[r2SCAN+rVV10] previously adsorbate-free (110) face of InP loaded with 6.1 HCl per square nanometer, 1.47 nm² surface cell (remark: a rebuilt layer, which a real surface needn't reach; from a provisional projection): bond-averaged ICOHP before surface treatment for the retained back bonds to phosphorus of a raised surface indium atom binding 3 added Cl = -5.07 eV, avg. intact In-P back-bond ICOHP (after modification, lifted surface In bonded to 3 added Cl) = -4.08 eV
[optB88-vdW//rev-vdW-DF2] elementary step CH3OH* → CH2OH* + H* on CH2CHCH2-covered Rh(211) with 2.8 preadsorbed CH2CHCH2 per nm², surface cell area 1.07 nm² (remark: the same calculation in rev-vdW-DF2 missed its lab check on clean surfaces' barriers; any barrier to entering the layer is left out): E_a,app (from the gas-phase reactant) = 0.15 eV
[r²SCAN] amorphous ternary oxide containing gallium and zinc in a mole ratio of 5 to 1, Ga atom (bonded to 4 O at 1.83 to 1.90 Å) (the higher in coupling of 2 such), quenched, defect-free, sample ID 3 (remark: such values missed their lab check; a learned potential made the glass): C_Q(⁷¹Ga) = 19.1 MHz, asymmetry parameter η of the electric field gradient tensor = 0.41
[RPBE on r2SCAN geometries] Mg atom inserted into amorphous Hf41Si11N48, initially placed in the largest voids and relaxed, averaged over sites (remark: the same calculation in r2SCAN missed its lab check; a learned potential made the glass; single hops understate the barrier to diffusion): minimum migration energy for one hop = 1.26 eV, E_sol at the saddle point of the easiest hop, referenced to bulk Mg = 1.89 eV